Calculated properties

Crystal, Space group, Case, Theory, Result
cooperite (platinum(II) sulfide), -, -4.5% biaxial strain in the (100) plane, PBEsol, "energy relative to the unstrained cell 80.82 meV/atom; mean in-plane stress, positive in tension -16.34 GPa"
Pt2Cl5F3, Cm, -, HSE06, volume 19.9 Å³/atom
CuBS₂, No. 122, "+2.25% biaxial strain in the (100) plane, other dimensions held", r2SCAN, "energy relative to the unstrained cell 11.70 meV/atom; mean in-plane stress, positive in tension 5.646 GPa"
BaAu₂Ga, No. 166, on the lattice of BaCu2Ga, PBEsol, "resistivity times mean free path, ρλ (along c) 28.26 10⁻¹⁶ Ω m²"